Computed values

formula & symmetry & system & theory & remark & result & experiment \\
\hline
monoclinic CaH$_{4}$O$_{4}$P$_{2}$ & No. 15 & point defect $\mathrm{V_{O}}$ (q = 0) (2-fold site), cell size N$_{atoms}$ = 44 & HISS & - & theoretical widest gap in the density of states around E$_{F}$ 5.912 eV; theoretical highest occupied to lowest unoccupied eigenvalue gap 5.912 eV & - \\
monoclinic AgLaSeTe & No. 14 & - & r2SCAN-L & - & theoretical widest gap in the density of states around E$_{F}$ 0.897 eV; theoretical highest occupied to lowest unoccupied eigenvalue gap 0.897 eV & - \\
tetragonal lutetium molybdenum oxide Lu$_{2}$MoO$_{6}$ & No. 121 & point defect $\mathrm{Zr_{Lu}}$, 1 of 8 replaced & HSE06 & - & theoretical widest gap in the density of states around E$_{F}$ 3.256 eV; theoretical highest occupied to lowest unoccupied eigenvalue gap 1.373 eV; net magnetic moment of the simulation cell (spin only) 1 μB; largest local spin magnetic moment μ$_{spin}$ 0.492 μB & - \\
Mg2CdHgTe4 & Amm2 & neutral Mg vacancy, 32-atom cell & PBEsol+D3(BJ) & doubtful: the moment doesn't fit the electron count, so bands are partly filled on this k-mesh & theoretical widest gap in the density of states around E$_{F}$ 0.927 eV; theoretical highest occupied to lowest unoccupied eigenvalue gap 0.000 eV & - \\
monoclinic cadmium mercury zinc telluride Cd$_{4}$HgZnTe$_{6}$ & No. 8 & - & r2SCAN+D3(BJ)-ATM & - & theoretical widest gap in the density of states around E$_{F}$ 0.862 eV; theoretical highest occupied to lowest unoccupied eigenvalue gap 0.862 eV & - \\
monoclinic Al$_{5}$InN$_{5}$P & No. 8 & point defect $\mathrm{H_{i}}$ (q = 0), cell size N$_{atoms}$ = 36 & r2SCAN & - & theoretical widest gap in the density of states around E$_{F}$ 0.882 eV; theoretical highest occupied to lowest unoccupied eigenvalue gap 0.000 eV & - \\
PdTe2O5 & C2/c & neutral O interstitial, 32-atom cell & rSCAN & - & theoretical widest gap in the density of states around E$_{F}$ 0.812 eV; theoretical highest occupied to lowest unoccupied eigenvalue gap 0.812 eV & - \\
tetragonal mercury gallium aluminum telluride HgGaAlTe$_{4}$ & No. 82 & point defect $\mathrm{In_{Hg}}$, 1 of 5 replaced & rev-vdW-DF2 & - & theoretical widest gap in the density of states around E$_{F}$ 1.088 eV; theoretical highest occupied to lowest unoccupied eigenvalue gap 0.000 eV & - \\
rhombohedral strontium bismuth oxide SrBiO$_{3}$ & No. 146 & point defect $\mathrm{V_{Sr}}$ (q = 0) (site 2 of 2), cell size N$_{atoms}$ = 30 & PBEsol & doubtful: the cell isn't fully relaxed & theoretical widest gap in the density of states around E$_{F}$ 1.435 eV; theoretical highest occupied to lowest unoccupied eigenvalue gap 0.000 eV & - \\
wolframite-type scandium tantalate & - & point defect $\mathrm{Ag_{Sc}}$, with 12.5% silver & PBEsol & - & theoretical widest gap in the density of states around E$_{F}$ 2.959 eV; theoretical highest occupied to lowest unoccupied eigenvalue gap 0.488 eV & - \\
monoclinic AuCsH$_{3}$N & No. 15 & point defect $\mathrm{Hg_{Au}}$, 1 of 8 replaced & r2SCAN50 & doubtful & theoretical widest gap in the density of states around E$_{F}$ 0.450 eV; net magnetic moment of the simulation cell (spin only) 0.500 μB; largest local spin magnetic moment μ$_{spin}$ 0.018 μB & - \\
rhombohedral graphite (carbon) & - & point defect $\mathrm{Cl_{C}}$, with 1.56% chlorine & LDA & - & theoretical widest gap in the density of states around E$_{F}$ 0.266 eV; theoretical highest occupied to lowest unoccupied eigenvalue gap 0.000 eV & undoped C (diamond, Fd-3m): band gap 5.6 eV (300 K) \\